Calculations on N_O in KTl3UO5 in P21/m, no. 11 with r2SCAN, against HSE06's band edges yield a position of the defect's donor level below E_CBM of 2.15 eV, a depth of the impurity acceptor level above the top of the valence band of 0.75 eV and a min(E_T − E_V, E_C − E_T) for the deepest defect level of 0.75 eV. Calculations on interstitial H in cubic BAs in F-43m with r2SCAN, against HSE06's band edges yield a position of the defect's donor level below E_CBM of 1.13 eV, a H_i acceptor level above the VBM of 1.13 eV and a min(E_T − E_V, E_C − E_T) for the deepest defect level of 0.71 eV. Calculations on interstitial H in Re3Se4Br in P21/c with r2SCAN+rVV10, against HSE06's band edges yield a position of the defect's donor level below E_CBM of 0.80 eV, an energy of the defect's acceptor level (E_VBM = 0) of 1.34 eV and a min(E_T − E_V, E_C − E_T) for the deepest defect level of 0.80 eV. Calculations on Te_I in PbInI3 in Cmcm, no. 63 with r2SCAN, against HSE06's band edges yield a position of the defect's donor level below E_CBM of 1.62 eV, an energy of the defect's acceptor level (E_VBM = 0) of 0.91 eV and a min(E_T − E_V, E_C − E_T) for the deepest defect level of 0.91 eV. Calculations on N_O in K2Cd2O3 in P21/c, no. 14 with r2SCAN, against HSE06's band edges yield a position of the defect's donor level below E_CBM of 1.35 eV, an energy of the defect's acceptor level (E_VBM = 0) of 1.67 eV and a min(E_T − E_V, E_C − E_T) for the deepest defect level of 0.58 eV. With r2SCAN, against HSE06's band edges, we obtain for H_i in CdPbP14 in Pnma, no. 62 a position of the defect's donor level below E_CBM of 0.67 eV, an energy of the defect's acceptor level (E_VBM = 0) of 1.43 eV and a min(E_T − E_V, E_C − E_T) for the deepest defect level of 0.67 eV. Calculations on Te_I in Li3LuI6 in C2/m, no. 12 with r2SCAN+rVV10, against HSE06's band edges yield a position of the defect's donor level below E_CBM of 3.35 eV, an energy of the defect's acceptor level (E_VBM = 0) of 1.52 eV and a min(E_T − E_V, E_C − E_T) for the deepest defect level of 1.52 eV. With r2SCAN, against HSE06's band edges, we obtain for H_i in Li5NBr2 in Immm, no. 71 a position of the defect's donor level below E_CBM of 0.62 eV, an energy of the defect's acceptor level (E_VBM = 0) of 2.71 eV and a min(E_T − E_V, E_C − E_T) for the deepest defect level of 0.62 eV. With r2SCAN, against HSE06's band edges, we obtain for Li_Mg in MgPdCl4 in P-1, no. 2 a position of the defect's donor level below E_CBM of 1.90 eV, a height of the impurity acceptor level above the valence-band edge of 0.95 eV and a min(E_T − E_V, E_C − E_T) for the deepest defect level of 0.94 eV. With r2SCAN, against HSE06's band edges, we obtain for H_i in CuAlTe2 (copper aluminum ditelluride) in P-4m2, no. 115 a position of the defect's donor level below E_CBM of 1.16 eV, a H_i acceptor level above the VBM of 0.47 eV and a min(E_T − E_V, E_C − E_T) for the deepest defect level of 0.47 eV. With r2SCAN, against HSE06's band edges, we obtain for H_i in ZnHTe in P3m1, no. 156 a position of the defect's donor level below E_CBM of 0.78 eV, a H_i acceptor level above the VBM of 1.32 eV and a min(E_T − E_V, E_C − E_T) for the deepest defect level of 0.78 eV. Calculations on As_Se in Y2MgSe4 in Fd-3m, no. 227 with r2SCAN, against HSE06's band edges yield a position of the defect's donor level below E_CBM of 1.61 eV, a height of the impurity acceptor level above the valence-band edge of 1.08 eV and a min(E_T − E_V, E_C − E_T) for the deepest defect level of 1.08 eV. With r2SCAN, against HSE06's band edges, we obtain for Li_Zn in ZnPdCl4 in C2/c, no. 15 a position of the defect's donor level below E_CBM of 3.12 eV, a height of the impurity acceptor level above the valence-band edge of 0.87 eV and a min(E_T − E_V, E_C − E_T) for the deepest defect level of 0.87 eV. With r2SCAN+rVV10, against HSE06's band edges, we obtain for interstitial H in vacancy-ordered double perovskite Rb2TeBr6 in Fm-3m a position of the defect's donor level below E_CBM of 0.93 eV, an energy of the defect's acceptor level (E_VBM = 0) of 2.14 eV and a min(E_T − E_V, E_C − E_T) for the deepest defect level of 0.93 eV. Calculations on N_O in Na4SiO4 (sodium orthosilicate) in P-1, no. 2 with r2SCAN, against HSE06's band edges yield a position of the defect's donor level below E_CBM of 3.84 eV, a height of the impurity acceptor level above the valence-band edge of 3.19 eV and a min(E_T − E_V, E_C − E_T) for the deepest defect level of 1.84 eV. With r2SCAN+rVV10, against HSE06's band edges, we obtain for Na_Pb in tetragonal CsPb2Cl5 in I4/mcm, no. 140 a position of the defect's donor level below E_CBM of 4.80 eV, an energy of the defect's acceptor level (E_VBM = 0) of 1.07 eV and a min(E_T − E_V, E_C − E_T) for the deepest defect level of 1.07 eV. Calculations on Al_Ti in PbTiO3 (lead titanate) in R-3, no. 148 with r2SCAN+rVV10, against HSE06's band edges yield a position of the defect's donor level below E_CBM of 3.05 eV. Calculations on H_i in spinel zinc rhodium oxide with r2SCAN, against HSE06's band edges yield a position of the defect's donor level below E_CBM of 0.97 eV, an energy of the defect's acceptor level (E_VBM = 0) of 2.14 eV and a min(E_T − E_V, E_C − E_T) for the deepest defect level of 0.97 eV. Calculations on H_i in CsCuO in Cmcm, no. 63 with r2SCAN+rVV10, against HSE06's band edges yield a position of the defect's donor level below E_CBM of 1.13 eV, a H_i acceptor level above the VBM of 1.28 eV and a min(E_T − E_V, E_C − E_T) for the deepest defect level of 1.07 eV. Calculations on H_i in Y2MgTe4 in Fd-3m, no. 227 with r2SCAN+rVV10, against HSE06's band edges yield a position of the defect's donor level below E_CBM of 0.54 eV, a H_i acceptor level above the VBM of 0.76 eV and a min(E_T − E_V, E_C − E_T) for the deepest defect level of 0.54 eV. With r2SCAN, against HSE06's band edges, we obtain for N on O's site in orthorhombic Ag2SO4 in Fddd a position of the defect's donor level below E_CBM of 2.15 eV, a height of the impurity acceptor level above the valence-band edge of 1.49 eV and a min(E_T − E_V, E_C − E_T) for the deepest defect level of 1.49 eV. With r2SCAN, against HSE06's band edges, we obtain for N_O in HgPtV2O8 in C2/m, no. 12 a position of the defect's donor level below E_CBM of 3.03 eV, an energy of the defect's acceptor level (E_VBM = 0) of 1.78 eV and a min(E_T − E_V, E_C − E_T) for the deepest defect level of 1.57 eV. Calculations on N_O in Tl4UO5 in I4/m, no. 87 with r2SCAN, against HSE06's band edges yield a position of the defect's donor level below E_CBM of 1.92 eV, a depth of the impurity acceptor level above the top of the valence band of 0.56 eV and a min(E_T − E_V, E_C − E_T) for the deepest defect level of 0.56 eV. Calculations on interstitial H in Rb2Re3Se6 in C2/c with r2SCAN, against HSE06's band edges yield a position of the defect's donor level below E_CBM of 1.07 eV, an energy of the defect's acceptor level (E_VBM = 0) of 0.83 eV and a min(E_T − E_V, E_C − E_T) for the deepest defect level of 0.83 eV.